Calculations on potassium tetrabromoplatinate(II) [P4/mmm, no. 123] (biaxially strained by +1.6% in the (001) plane) with DFT-PBE yield an atomic volume of 36.8 A^3/atom.
With DFT-r2SCAN, we obtain for ScInSn [F-43m, no. 216] an atomic volume of 27.2 A^3/atom.
Calculations on MgZnSSe [P3m1, no. 156] (biaxially strained by +1.5% in the (0001) plane) with PET-OMAD-S (machine-learned potential) yield an atomic volume of 22.9 A^3/atom.
Calculations on W3MoSi8 [C2/m, no. 12] with SevenNet-0 (machine-learned potential) yield an atomic volume of 13.7 A^3/atom.
Calculations on Li5Cl4Br [Immm, no. 71] (at 10 gigapascals) with DFT-PBEsol yield an atomic volume of 14.0 A^3/atom.
Calculations on Hf2Fe21C6 [Fm-3m, no. 225] with DFT-PBE yield an atomic volume of 10.2 A^3/atom.
Calculations on BaCrSb2 [I4/mmm] (-1.2% uniaxial strain along [100]) with DFT-PBE yield an atomic volume of 30.1 A^3/atom.
Calculations on HgMg4S3Se2 [R3m] with DFT-PBEsol yield an atomic volume of 24.5 A^3/atom.